DFT results

crystal	symmetry	system	functional	magnetization M [μB/atom]
Ti₂VSe₆	R-3, rhombohedral	constrained to the SnTi₂Se₆ lattice	LDA	0.14